Within r2SCAN+rVV10//rev-vdW-DF2, MoOI/Mo(110) (remark: the same calculation in rev-vdW-DF2 missed its lab check on binding energies) is found to have a harmonic free energy of adsorption at 10 Pa (200 °C) of -5.12 eV, a harmonic free energy of adsorption at 10 Pa (300 °C) of -4.82 eV and a harmonic free energy of adsorption at 10 Pa (400 °C) of -4.52 eV.
Within r2SCAN+rVV10//rev-vdW-DF2, NH3 on the Ni/Si-terminated NiSi(010) surface (b < a < c setting) (remark: the same calculation in rev-vdW-DF2 missed its lab check on binding energies) is found to have a harmonic free energy of adsorption at 10 Pa (200 °C) of -0.12 eV, a harmonic free energy of adsorption at 10 Pa (300 °C) of 0.11 eV and a harmonic free energy of adsorption at 10 Pa (400 °C) of 0.34 eV.
Within optB88-vdW//rev-vdW-DF2, Ru(10-11) with adsorbed cyclo-C(CHCH3)CHCHCHCH (remark: the same calculation in rev-vdW-DF2 missed its lab check on binding energies) is found to have a harmonic free energy of adsorption at 10 Pa (200 °C) of -2.31 eV, a harmonic free energy of adsorption at 10 Pa (300 °C) of -2.01 eV and a harmonic free energy of adsorption at 10 Pa (400 °C) of -1.71 eV.
Within rev-vdW-DF2, Al(N(CH3)2)2(iPr-amd) adsorbed on Al/Ni-terminated NiAl(110) (iPr-amd: N,N'-diisopropylacetamidinate) (remark: this method missed its lab check on binding energies) is found to have a harmonic free energy of adsorption at 10 Pa (200 °C) of -0.12 eV, a harmonic free energy of adsorption at 10 Pa (300 °C) of 0.25 eV and a harmonic free energy of adsorption at 10 Pa (400 °C) of 0.62 eV.
Within RPBE//rev-vdW-DF2, WF4/W(110) (remark: the same calculation in rev-vdW-DF2 missed its lab check on binding energies) is found to have a harmonic free energy of adsorption at 10 Pa (200 °C) of -1.83 eV, a harmonic free energy of adsorption at 10 Pa (300 °C) of -1.55 eV and a harmonic free energy of adsorption at 10 Pa (400 °C) of -1.28 eV.
Within optB88-vdW//rev-vdW-DF2, AlFI2 adsorbate on Al3Ta(110), Al-terminated (remark: the same calculation in rev-vdW-DF2 missed its lab check on binding energies) is found to have a harmonic free energy of adsorption at 10 Pa (200 °C) of -1.24 eV, a harmonic free energy of adsorption at 10 Pa (300 °C) of -0.96 eV and a harmonic free energy of adsorption at 10 Pa (400 °C) of -0.69 eV.
SiI3N(CH3)2 on a tetragonal MoSi2(110) surface terminated by both Mo and Si atoms was studied in optB88-vdW//rev-vdW-DF2 (remark: the same calculation in rev-vdW-DF2 missed its lab check on binding energies), where its harmonic free energy of adsorption at 10 Pa (200 °C) equals -1.47 eV, its harmonic free energy of adsorption at 10 Pa (300 °C) equals -1.18 eV and its harmonic free energy of adsorption at 10 Pa (400 °C) equals -0.90 eV.
Within r2SCAN+rVV10//rev-vdW-DF2, Ni(CH2CHCH2)Cp adsorbed on Si-terminated NiSi2(111) (remark: the same calculation in rev-vdW-DF2 missed its lab check on binding energies) is found to have a harmonic free energy of adsorption at 10 Pa (200 °C) of -0.52 eV, a harmonic free energy of adsorption at 10 Pa (300 °C) of -0.24 eV and a harmonic free energy of adsorption at 10 Pa (400 °C) of 0.05 eV.
SiCl(CH3)3/Cu(111) was studied in rev-vdW-DF2 (remark: this method missed its lab check on binding energies), where its harmonic free energy of adsorption at 10 Pa (200 °C) equals 0.71 eV, its harmonic free energy of adsorption at 10 Pa (300 °C) equals 0.94 eV and its harmonic free energy of adsorption at 10 Pa (400 °C) equals 1.17 eV.
SiCl3CH2CHCH2 adsorbed on Ni-terminated δ-Ni2Si(100) (axes b < a < c) was studied in optB88-vdW//rev-vdW-DF2 (remark: the same calculation in rev-vdW-DF2 missed its lab check on binding energies), where its harmonic free energy of adsorption at 10 Pa (200 °C) equals -0.28 eV, its harmonic free energy of adsorption at 10 Pa (300 °C) equals 0.02 eV and its harmonic free energy of adsorption at 10 Pa (400 °C) equals 0.32 eV.
HCHO adsorbed on Si-terminated IrSi(011) (axes b < a < c) was studied in RPBE//rev-vdW-DF2 (remark: the same calculation in rev-vdW-DF2 missed its lab check on binding energies), where its harmonic free energy of adsorption at 10 Pa (200 °C) equals 0.16 eV, its harmonic free energy of adsorption at 10 Pa (300 °C) equals 0.42 eV and its harmonic free energy of adsorption at 10 Pa (400 °C) equals 0.68 eV.
AlH2(acac)/Ir(111) (acac: acetylacetonate) was studied in RPBE//rev-vdW-DF2 (remark: the same calculation in rev-vdW-DF2 missed its lab check on binding energies; a bond is so stretched that an adsorbate may be little more than its pieces), where its harmonic free energy of adsorption at 10 Pa (200 °C) equals -1.33 eV, its harmonic free energy of adsorption at 10 Pa (300 °C) equals -1.05 eV and its harmonic free energy of adsorption at 10 Pa (400 °C) equals -0.78 eV.
Within RPBE//rev-vdW-DF2, HN(CH3)2 adsorbed at the Al-terminated γ-TiAl(110) surface (remark: the same calculation in rev-vdW-DF2 missed its lab check on binding energies) is found to have a harmonic free energy of adsorption at 10 Pa (200 °C) of 0.74 eV, a harmonic free energy of adsorption at 10 Pa (300 °C) of 0.99 eV and a harmonic free energy of adsorption at 10 Pa (400 °C) of 1.24 eV.
AlHF2 adsorbed on Al-terminated Al3Ti(110) was studied in optB88-vdW//rev-vdW-DF2 (remark: the same calculation in rev-vdW-DF2 missed its lab check on binding energies), where its harmonic free energy of adsorption at 10 Pa (200 °C) equals -0.56 eV, its harmonic free energy of adsorption at 10 Pa (300 °C) equals -0.30 eV and its harmonic free energy of adsorption at 10 Pa (400 °C) equals -0.04 eV.
SiCl4 adsorbed on Ti5Si3(0001) exposing both Si and Ti atoms was studied in optB88-vdW//rev-vdW-DF2 (remark: the same calculation in rev-vdW-DF2 missed its lab check on binding energies; the program warned about an electronic state; some starts fell apart, so it may be short-lived), where its harmonic free energy of adsorption at 10 Pa (200 °C) equals -1.13 eV, its harmonic free energy of adsorption at 10 Pa (300 °C) equals -0.89 eV and its harmonic free energy of adsorption at 10 Pa (400 °C) equals -0.65 eV.
C2H4 adsorbed on Si-terminated TiSi(210) (axes b < c < a) was studied in r2SCAN+rVV10//rev-vdW-DF2 (remark: the same calculation in rev-vdW-DF2 missed its lab check on binding energies), where its harmonic free energy of adsorption at 10 Pa (200 °C) equals 0.34 eV, its harmonic free energy of adsorption at 10 Pa (300 °C) equals 0.59 eV and its harmonic free energy of adsorption at 10 Pa (400 °C) equals 0.84 eV.
Within rev-vdW-DF2, Si2Cl6(ads) on TiSi2(021) (C49 structure, Si termination, a < c < b) (remark: this method missed its lab check on binding energies) is found to have a harmonic free energy of adsorption at 10 Pa (200 °C) of 0.84 eV, a harmonic free energy of adsorption at 10 Pa (300 °C) of 1.10 eV and a harmonic free energy of adsorption at 10 Pa (400 °C) of 1.35 eV.
atomic F adsorbed on N-terminated ε-TaN(10-11) was studied in RPBE//rev-vdW-DF2 (remark: the same calculation in rev-vdW-DF2 missed its lab check on binding energies), where its harmonic free energy of adsorption at 10 Pa (200 °C) equals -4.83 eV, its harmonic free energy of adsorption at 10 Pa (300 °C) equals -4.63 eV and its harmonic free energy of adsorption at 10 Pa (400 °C) equals -4.42 eV.
SiCl(CH3)3 adsorbed on Co(0001) was studied in r2SCAN+rVV10//rev-vdW-DF2 (remark: the same calculation in rev-vdW-DF2 missed its lab check on binding energies), where its harmonic free energy of adsorption at 10 Pa (200 °C) equals 0.52 eV, its harmonic free energy of adsorption at 10 Pa (300 °C) equals 0.76 eV and its harmonic free energy of adsorption at 10 Pa (400 °C) equals 0.99 eV.
AlCpCl2 adsorbed on Al-terminated θ-CuAl2(001) was studied in RPBE//rev-vdW-DF2 (remark: the same calculation in rev-vdW-DF2 missed its lab check on binding energies), where its harmonic free energy of adsorption at 10 Pa (200 °C) equals 0.48 eV, its harmonic free energy of adsorption at 10 Pa (300 °C) equals 0.74 eV and its harmonic free energy of adsorption at 10 Pa (400 °C) equals 0.99 eV.
Al(CH2CHCH2)Cl2 adsorbed on RhAl(110) exposing both Al and Rh atoms was studied in RPBE//rev-vdW-DF2 (remark: the same calculation in rev-vdW-DF2 missed its lab check on binding energies), where its harmonic free energy of adsorption at 10 Pa (200 °C) equals 0.40 eV, its harmonic free energy of adsorption at 10 Pa (300 °C) equals 0.70 eV and its harmonic free energy of adsorption at 10 Pa (400 °C) equals 1.00 eV.
Within r2SCAN+rVV10//rev-vdW-DF2, cyclo[CH2CH2CH2CHCH] adsorbed on Si-terminated HfSi(210) (axes b < c < a) (remark: the same calculation in rev-vdW-DF2 missed its lab check on binding energies) is found to have a harmonic free energy of adsorption at 10 Pa (200 °C) of 0.25 eV, a harmonic free energy of adsorption at 10 Pa (300 °C) of 0.50 eV and a harmonic free energy of adsorption at 10 Pa (400 °C) of 0.75 eV.
Within optB88-vdW//rev-vdW-DF2, CH3OH adsorbed on IrAl(110) exposing both Al and Ir atoms (remark: the same calculation in rev-vdW-DF2 missed its lab check on binding energies) is found to have a harmonic free energy of adsorption at 10 Pa (200 °C) of 0.36 eV, a harmonic free energy of adsorption at 10 Pa (300 °C) of 0.60 eV and a harmonic free energy of adsorption at 10 Pa (400 °C) of 0.83 eV.
Within rev-vdW-DF2, CO adsorbed on CoAl(110) exposing both Al and Co atoms (remark: this method missed its lab check on binding energies) is found to have a harmonic free energy of adsorption at 10 Pa (200 °C) of -1.13 eV, a harmonic free energy of adsorption at 10 Pa (300 °C) of -0.90 eV and a harmonic free energy of adsorption at 10 Pa (400 °C) of -0.67 eV.
Within rev-vdW-DF2, the 1,3-c-C6H8 adsorbate on Rh(211) (chd: 1,3-cyclohexadiene) (remark: this method missed its lab check on binding energies) is found to have a harmonic free energy of adsorption at 10 Pa (200 °C) of -1.59 eV, a harmonic free energy of adsorption at 10 Pa (300 °C) of -1.32 eV and a harmonic free energy of adsorption at 10 Pa (400 °C) of -1.04 eV.
Within r2SCAN+rVV10//rev-vdW-DF2, Ni(CH2CHCH2)Cp adsorbed on Ni(111) (remark: the same calculation in rev-vdW-DF2 missed its lab check on binding energies) is found to have a harmonic free energy of adsorption at 10 Pa (200 °C) of 0.05 eV, a harmonic free energy of adsorption at 10 Pa (300 °C) of 0.31 eV and a harmonic free energy of adsorption at 10 Pa (400 °C) of 0.57 eV.
Within rev-vdW-DF2, SiCl2F2 adsorbate on Mo3Si(110), Si-terminated (remark: this method missed its lab check on binding energies) is found to have a harmonic free energy of adsorption at 10 Pa (200 °C) of 0.86 eV, a harmonic free energy of adsorption at 10 Pa (300 °C) of 1.09 eV and a harmonic free energy of adsorption at 10 Pa (400 °C) of 1.32 eV.
Within r2SCAN+rVV10//rev-vdW-DF2, Si2H6 adsorbate on CoSi2(111), Si-terminated (remark: the same calculation in rev-vdW-DF2 missed its lab check on binding energies; an adsorbed state has a lower form, perhaps behind a barrier) is found to have a harmonic free energy of adsorption at 10 Pa (200 °C) of 0.75 eV, a harmonic free energy of adsorption at 10 Pa (300 °C) of 0.96 eV and a harmonic free energy of adsorption at 10 Pa (400 °C) of 1.17 eV.
RhCl(CO)2 adsorbed on Si-terminated MnP-type RhSi(011) (axes b < a < c) was studied in rev-vdW-DF2 (remark: this method missed its lab check on binding energies), where its harmonic free energy of adsorption at 10 Pa (200 °C) equals -2.09 eV, its harmonic free energy of adsorption at 10 Pa (300 °C) equals -1.80 eV and its harmonic free energy of adsorption at 10 Pa (400 °C) equals -1.52 eV.
adsorbed atomic F on Si-terminated TaSi2(10-12) was studied in r2SCAN+rVV10//rev-vdW-DF2 (remark: the same calculation in rev-vdW-DF2 missed its lab check on binding energies), where its harmonic free energy of adsorption at 10 Pa (200 °C) equals -3.92 eV, its harmonic free energy of adsorption at 10 Pa (300 °C) equals -3.71 eV and its harmonic free energy of adsorption at 10 Pa (400 °C) equals -3.50 eV.